| Crystal | Symmetry | Case | Functional | Remark | Result |
|---|---|---|---|---|---|
| Al2SbAs | P-4m2 | Zn in an interstitial position, an ordered alloy, in the growth that favours it most, with chemical potentials relative to the elements of 0 eV for Zn | r2SCAN+rVV10 with HSE06 band edges | a lower state may be missing; not checked against measurements | formation energy with Fermi level at valence band top (charge +2) 0.64 eV; formation energy with Fermi level at valence band top (charge +1) 1.01 eV; formation energy with Fermi level at valence band top (charge 0) 1.88 eV; formation energy with Fermi level in mid gap 1.68 eV |
| quartz (silicon dioxide) | P3_221 | S–vacancy defect pair (S_O–V_O), charge +1, spin 1/2, about C1 symmetry, nucleus: O with 2 Si at 1.61 to 1.63 Å, 1.63 Å from the atom with the most spin | r2SCAN on HSE06 geometries | this charge is never the stable one | quadrupole coupling eQVzz/h of ¹⁷O -4.59 MHz; net spin on the atom (in its Voronoi cell) 0.068 electrons |